Computed values

compound	system	theory	remark	C 1s XPS binding energy referred to the vacuum level of the surface before adsorption and calibrated to a single measured peak [eV]
silanol-terminated SiO2 (α-cristobalite, (101) face) with 4.9 single ≡Si–OH sites per nm²	C atom (in a molecule with no bond to the surface; bonded to 2 H and 2 C; one of 2 alike) of intact adsorbed 3-hexyne, coverage 0.61 per nm²	r2SCAN ΔSCF on r2SCAN+rVV10 geometries	its lab check passed, but had no case like this	290.97